DFT results

formula & symmetry & system & measured & theory & remark & average electron effective mass [m0] \\
\hline
As$_6$BiK$_3$Se$_{12}$ & P$\bar{3}$, no. 147 & +2% uniaxial strain along [1-100] & - & DFT-PBEsol & - & 0.30 \\
C7H7ClN2S & P-1 & at 2 GPa & - & HSEsol & doubtful & 3.54 \\
Ba3SrNb2O9 & P-3m1 & +2.4% uniaxial strain along [11-20] & - & MS-PBEl & doubtful: the result may have an error that comes from the set-up or the analysis & 0.88 \\
AgAlLiScSe$_4$ & Aem2, no. 39 & - & - & DFT-r2SCAN & doubtful & 0.41 \\
Cs$_2$Te$_3$ & Cmc2$_1$, no. 36 & -2% uniaxial strain along [100] & - & AM05 & - & 0.49 \\
Ag$_2$F$_8$U & I4/mmm, no. 139 & - & - & MGGAC & doubtful & 3.50 \\
LiHS (lithium hydrosulfide) & Pmc2$_1$, no. 26 & - & - & DFT (LDA) & - & 0.44 \\
Ga$_2$GeO$_6$Si & P31m, no. 157 & at 12 GPa & - & DFT-r2SCAN & - & 0.38 \\
As$_2$F$_{12}$Zn & P$\bar{1}$, no. 2 & at 1.5 GPa & - & r2SCAN+D3(BJ) & - & 0.74 \\
Tb$_2$O$_2$S (terbium oxysulfide) & I4/mmm, no. 139 & - & - & DFT-r2SCAN & doubtful & 6.43 \\
MgPb3Se2Te2 & Cmm2 & - & - & DFT-r2SCAN & - & 0.15 \\
Cs$_2$H$_6$Si & Fm$\bar{3}$m, no. 225 & +2% uniaxial strain along [001] & - & GAM & - & 0.45 \\
Fr$_2$H$_6$Sn & P$\bar{3}$m1, no. 164 & - & - & TASK & - & 0.37 \\
FGeSr & R$\bar{3}$m, no. 166 & - & - & HSEsol & - & 0.10 \\
CsLi3S2 & P-4m2 & - & - & DFT-HSE06 & - & 0.40 \\
AsCsS$_3$ & Immm, no. 71 & - & - & M06-SX & doubtful & 1.61 \\
CaH2Te2 & P-3m1 & - & - & DFT (LDA) & doubtful & 0.43 \\
cinnabar-type mercuric oxide & - & +1.5% biaxial strain in the (10-10) plane & - & rev-vdW-DF2 & doubtful: the differences between the cells may be largely numerical noise or rounding & 1.74 \\
8H-SiC & P63mc & -2.4% biaxial strain in the (11-20) plane, other dimensions held & unstrained SiC (α, P63mc): electron mass 0.62 m_e (weighted average over directions) & TASK & - & 0.35 \\
C$_3$H$_9$ClSn & P2$_1$/m, no. 11 & at 1 GPa & - & mBJ & - & 1.70 \\
LaAlP2O6 & R-3m & - & - & DFT-HSE06 & - & 0.59 \\
Li7NbO6 & R3 & +1% biaxial strain in the (11-20) plane & - & DFT-PBEsol & doubtful & 2.54 \\
SiH$_3$F (fluorosilane) & P2$_1$/c, no. 14 & +0.75% shear strain between [001] and [010] & - & r2SCAN+D3(BJ) & - & 0.90 \\
CS$_2$ (carbon disulfide) & Pbcn, no. 60 & at 2 GPa & - & HISS & - & 0.97 \\